DFT results

| Compound | Case | Theory | Remark | Result |
|---|---|---|---|---|
| gas-phase reaction Al(CH3CH(CH3)O)(CH3)2 + HOSiH2OSiH2OH → Al(OSiH2OSiH2OH)(CH3CH(CH3)O)(CH3) + CH4 | path: direct proton transfer from the second OH; second reactant: a molecular model of a pair of neighbouring silanols; surface modeled: silica | PW6B95-D3(BJ)//ωB97X-D3(BJ) | not checked against measurements | enthalpy change at 298 K from the separated reactants to the singlet activated complex of step 1 of 2 -52.1 kJ/mol |
| gas-phase reaction SiCl(CH3)3 + Si(NH2)4 → Si(CH3)3(NH2) + SiCl(NH2)3 | second reactant: a molecular model of an amino group; surface modeled: silicon nitride | ωB97M-V//ωB97X-D3(BJ) | not checked against measurements | enthalpy change at 298 K from the separated reactants to the singlet activated complex of step 2 of 2 68.4 kJ/mol |
| the gas-phase addition MoO2F2 + HCHO → Mo(HCOO)(OH)F2 | - | r2SCAN-D4//ωB97X-D3(BJ) | not checked against measurements | enthalpy change at 298 K from the separated reactants to the singlet activated complex of step 2 of 2 151.2 kJ/mol |
| Ni(CO)$_3$ + H$_2$ → NiH$_2$(CO)$_3$ (gas phase, oxidative addition) | - | r2SCAN-D4//ωB97X-D3(BJ) | the same calculation in ωB97M-V missed its lab check on activation energies | enthalpy change at 298 K from the separated reactants to the singlet activated complex of step 2 of 2 130.4 kJ/mol |
| gas-phase ligand exchange ScCp3 + Al(CH3)3 → Sc(CH3)Cp2 + Al(CH3)2Cp | - | PW6B95-D3(BJ)//ωB97X-D3(BJ) | not checked against measurements | enthalpy change at 298 K from the separated reactants to the singlet activated complex of step 1 of 2 -15.3 kJ/mol |
| metathesis reaction TiI4 + Al(CH3)3 → Ti(CH3)I3 + Al(CH3)2I in the gas phase | - | ωB97M-V//ωB97X-D3(BJ) | not checked against measurements; one step's saddle wasn't found in DFT | enthalpy change at 298 K from the separated reactants to the singlet activated complex of step 1 of 2 -1.5 kJ/mol |
| the gas-phase reaction Al(CH3CH(CH3)O)(CH3)2 + cyclo[OSiH2OSiH2OSiH2OSiH2] → Al(OSiH2OSiH2OSiH2OSiH2OCH(CH3)2)(CH3)2 | second reactant: a molecular model of a siloxane ring of four Si; surface modeled: silica | ωB97M-V//ωB97X-D3(BJ) | not checked against measurements | enthalpy change at 298 K from the separated reactants to the singlet activated complex of step 2 of 2 -89.7 kJ/mol |
| addition MoO$_2$Cl$_2$(g) + HCHO(g) → Mo(HCOO)(OH)Cl$_2$(g) | - | PW6B95-D3(BJ)//ωB97X-D3(BJ) | not checked against measurements | H(TS) − H(separated reactants) at 298 K for triplet step 1 of 2 234.9 kJ/mol |
| gas-phase formation of TiBr$_3$Cl and BBrCl$_2$ from TiBr$_4$ and BCl$_3$ via ligand exchange | - | PW6B95-D3(BJ)//ωB97X-D3(BJ) | not checked against measurements | enthalpy change at 298 K from the separated reactants to the singlet activated complex of step 1 of 2 33.2 kJ/mol |
| the gas-phase ligand exchange MoO2F2 + AlH(CH3)2 → MoH(O)2F + Al(CH3)2F | - | ωB97M-V//ωB97X-D3(BJ) | not checked against measurements | enthalpy change at 298 K from the separated reactants to the singlet activated complex of step 2 of 2 -119.5 kJ/mol |
| oxidative addition Rh(acac)(g) + SiH$_2$Cl$_2$(g) → RhH(SiHCl$_2$)(acac)(g) | acac: acetylacetonate | ωB97M-V//ωB97X-D3(BJ) | this method missed its lab check on activation energies; a ground state's spin is unsure | enthalpy change at 298 K from the separated reactants to the singlet activated complex of step 2 of 2 -177.1 kJ/mol |
| the gas-phase oxidative addition Co(CO)2(NO) + Si2H6 → Co(SiH3)2(CO)2(NO) | - | PW6B95-D3(BJ)//ωB97X-D3(BJ) | the same calculation in ωB97M-V missed its lab check on activation energies; spin-contaminated | enthalpy change at 298 K from the separated reactants to the singlet activated complex of step 1 of 2 -9.5 kJ/mol |
| gas-phase formation of RhCl(CO)$_2$ and SiH$_2$ClCH$_2$CHCH$_2$ from Rh(CH$_2$CHCH$_2$)(CO)$_2$ and SiH$_2$Cl$_2$ via ligand exchange | - | ωB97M-V//ωB97X-D3(BJ) | not checked against measurements | enthalpy change at 298 K from the separated reactants to the singlet activated complex of step 2 of 2 92.4 kJ/mol |
| gas-phase reaction HfCp2Cl2 + SiH(OSiH3)3 → HfHCp2Cl + SiCl(OSiH3)3 | second reactant: a molecular model of a hydride; surface modeled: silica | r2SCAN-D4//ωB97X-D3(BJ) | not checked against measurements; part of the path wasn't followed, so the barrier may be higher | enthalpy of the singlet transition state relative to the separated reactants at 298 K 85.2 kJ/mol |
| addition MoO$_2$Br$_2$(g) + BH$_3$(g) → MoH(O)(BH$_2$O)Br$_2$(g) | - | PBE0-D3(BJ)//ωB97X-D3(BJ) | not checked against measurements | enthalpy change at 298 K from the separated reactants to the singlet activated complex of step 2 of 2 -65.9 kJ/mol |
| addition WOCl$_4$(g) + BCl$_3$(g) → W(BCl$_2$O)Cl$_5$(g) | - | PBE0-D3(BJ)//ωB97X-D3(BJ) | not checked against measurements | enthalpy change at 298 K from the separated reactants to the singlet activated complex of step 2 of 2 -1.0 kJ/mol |
| gas-phase reaction RuCp2 + SiH(OSiH3)3 → RuHCp + Si(OSiH3)3(cyclo[CHCHCHCHCH]) | second reactant: a molecular model of a hydride; surface modeled: silica | PW6B95-D3(BJ)//ωB97X-D3(BJ) | not checked against measurements | enthalpy change at 298 K from the separated reactants to the singlet activated complex of step 2 of 2 199.1 kJ/mol |
| the gas-phase silylation MoF5 + Si2H6 → Mo(SiH3)F4 + SiH3F | - | PBE0-D3(BJ)//ωB97X-D3(BJ) | not checked against measurements; part of the path wasn't followed, so the barrier may be higher | transition-state enthalpy at 298 K (relative to the separated reactants, doublet path) 24.7 kJ/mol |
| the gas-phase ligand exchange Ti(CH3)Cl3 + AlH3 → TiHCl3 + AlH2(CH3) | - | PW6B95-D3(BJ)//ωB97X-D3(BJ) | not checked against measurements; a lower saddle may exist | enthalpy change at 298 K from the separated reactants to the singlet activated complex of step 2 of 2 -53.1 kJ/mol |
| the gas-phase oxidative addition RhCl3 + SiH4 → RhH(SiH3)Cl3 | - | PW6B95-D3(BJ)//ωB97X-D3(BJ) | the same calculation in ωB97M-V missed its lab check on activation energies; a ground state's spin is unsure | enthalpy change at 298 K from the separated reactants to the singlet activated complex of step 2 of 2 -49.7 kJ/mol |
| the gas-phase addition WOCl4 + BH3 → WH(BH2O)Cl4 | - | PW6B95-D3(BJ)//ωB97X-D3(BJ) | not checked against measurements | enthalpy change at 298 K from the separated reactants to the singlet activated complex of step 2 of 2 -22.0 kJ/mol |
| gas-phase oxygen transfer Ru(dmbd)(CO)2 + N2O → RuO(dmbd)(CO)2 + N2 | dmbd: 2,3-dimethylbutadiene | PW6B95-D3(BJ)//ωB97X-D3(BJ) | the same calculation in ωB97M-V missed its lab check on activation energies; spin-contaminated; part of the path wasn't followed, so the barrier may be higher | enthalpy of the singlet transition state relative to the separated reactants at 298 K 94.1 kJ/mol |
| the gas-phase ligand exchange MoCp(CO)2(NO) + AlH3 → MoH(CO)2(NO) + AlH2Cp | - | PW6B95-D3(BJ)//ωB97X-D3(BJ) | not checked against measurements; one step's saddle wasn't found in DFT | enthalpy change at 298 K from the separated reactants to the singlet activated complex of step 1 of 2 21.4 kJ/mol |
| gas-phase reaction HfI4 + HOSiH2OSiH2OH → Hf(OSiH2OSiH2OH)I3 + HI | path: proton relay through the neighboring OH; second reactant: a molecular model of a pair of neighbouring silanols; surface modeled: silica | r2SCAN-D4//ωB97X-D3(BJ) | not checked against measurements; the direct proton transfer may be lower | enthalpy change at 298 K from the separated reactants to the singlet activated complex of step 1 of 2 -23.7 kJ/mol |
| gas-phase formation of InHF$_2$ and BH$_2$F from InF$_3$ and BH$_3$ via ligand exchange | - | PBE0-D3(BJ)//ωB97X-D3(BJ) | not checked against measurements | enthalpy change at 298 K from the separated reactants to the singlet activated complex of step 2 of 2 -136.5 kJ/mol |
| gas-phase ligand exchange Rh(acac)(cod) + AlH3 → RhH(cod) + AlH2(acac) | acac: acetylacetonate, cod: 1,5-cyclooctadiene | ωB97M-V//ωB97X-D3(BJ) | not checked against measurements; a lower saddle may exist | enthalpy change at 298 K from the separated reactants to the singlet activated complex of step 2 of 2 -125.4 kJ/mol |
| the gas-phase ligand exchange TaCl5 + Al(C2H5)3 → Ta(C2H5)Cl4 + Al(C2H5)2Cl | - | PW6B95-D3(BJ)//ωB97X-D3(BJ) | not checked against measurements | enthalpy change at 298 K from the separated reactants to the singlet activated complex of step 2 of 2 -77.1 kJ/mol |
| gas-phase formation of MoHF$_4$ and BH$_2$F from MoF$_5$ and BH$_3$ via ligand exchange | - | r2SCAN-D4//ωB97X-D3(BJ) | not checked against measurements | transition-state enthalpy at 298 K (relative to the separated reactants, doublet path, step 2 of 2) -49.3 kJ/mol |
| gas-phase reaction Cu(acac)2 + AlH$_3$ → CuH(acac) + AlH$_2$(acac) | acac: acetylacetonate | r2SCAN-D4//ωB97X-D3(BJ) | not checked against measurements; a far lower saddle may exist | transition-state enthalpy at 298 K (relative to the separated reactants, doublet path, step 1 of 2) -110.6 kJ/mol |
| the gas-phase ligand exchange Rh(MeCp)(chd) + AlH3 → RhH(chd) + AlH2(MeCp) | chd: 1,3-cyclohexadiene | PW6B95-D3(BJ)//ωB97X-D3(BJ) | not checked against measurements; one step's saddle wasn't found in DFT | enthalpy change at 298 K from the separated reactants to the singlet activated complex of step 1 of 2 2.5 kJ/mol |
| gas-phase silylation Rh(C2H4)2(acac) + SiH4 → Rh(C2H4)2(SiH3) + Hacac | Hacac: acetylacetone (enol), acac: acetylacetonate | PW6B95-D3(BJ)//ωB97X-D3(BJ) | not checked against measurements | enthalpy change at 298 K from the separated reactants to the singlet activated complex of step 2 of 2 102.7 kJ/mol |
| gas-phase reaction WCl5 + Si(OCH3)(OSiH3)3 → W(OSi(OSiH3)3)Cl4 + CH3Cl | second reactant: a molecular model of a methoxy group; surface modeled: silica | PBE0-D3(BJ)//ωB97X-D3(BJ) | not checked against measurements; strong spin-orbit coupling is left out | transition-state enthalpy at 298 K (relative to the separated reactants, doublet path, step 1 of 2) 70.8 kJ/mol |